Computed values

With DFT-r2SCAN, we obtain for the (001) Ti2Ir2Au2Al surface [Amm2, orthorhombic] a ΔE_F* (r2SCAN) of 0.12 eV.
With DFT-r2SCAN, we obtain for the (001) surface of Ru3Zn [P21/m] (slab: large) a ΔE_F* (r2SCAN) of -0.50 eV.
Calculations on the (001) surface of Zr4GaSn3Po4 [P-42m] (slab: large) with DFT-r2SCAN yield a ΔE_F* (r2SCAN) of -0.93 eV.
With DFT-r2SCAN, we obtain for the (0001) Co3Ge2 surface [R-3m, rhombohedral] (slab: large) a ΔE_F* (r2SCAN) of -0.78 eV.
Calculations on the (110) alpha-MoB surface (slab: large) with DFT-r2SCAN yield a ΔE_F* (r2SCAN) of -0.85 eV.
With DFT-r2SCAN, we obtain for the (11-20) Ti4Pt2C3 surface [P-3m1, trigonal] (slab: large) a ΔE_F* (r2SCAN) of -2.81 eV.
With DFT-r2SCAN, we obtain for the (401) Cu3Sb2Te3 surface [Pmmn, orthorhombic] (slab: large) a ΔE_F* (r2SCAN) of -0.35 eV.
Calculations on the (100) AlTi7N8 surface [Fm-3m, cubic] with DFT-r2SCAN yield a ΔE_F* (r2SCAN) of -2.18 eV.
Calculations on the (0001) surface of NiPt2 [R-3m] (slab: large) with DFT-r2SCAN yield a ΔE_F* (r2SCAN) of 0.83 eV.
With DFT-r2SCAN, we obtain for the (0001) surface of Ti2Au2N [P-3m1] (slab: large) a ΔE_F* (r2SCAN) of -0.09 eV.
Calculations on Ti2BC [P21/m, monoclinic] (slab: large) with DFT-r2SCAN yield a ΔE_F* (r2SCAN) of -2.82 eV.
Calculations on the (10-14) surface of NiPd [R-3m] (slab: large) with DFT-r2SCAN yield a ΔE_F* (r2SCAN) of -0.60 eV.
Calculations on the (01-15) surface of Pd3Cu2 [R-3m] (slab: large) with DFT-r2SCAN yield a ΔE_F* (r2SCAN) of 0.10 eV.
Calculations on the (103) Ni2CoO6 surface [Pnnm, orthorhombic] (slab: large) with DFT-r2SCAN yield a ΔE_F* (r2SCAN) of 1.12 eV.
Calculations on the (0001) surface of Ni2GeTe [R3m] (slab: large) with DFT-r2SCAN yield a ΔE_F* (r2SCAN) of 0.71 eV.
With DFT-r2SCAN, we obtain for the (0001) CuTi6N3S6 surface [P-31m, trigonal] (slab: large) a ΔE_F* (r2SCAN) of 0.09 eV.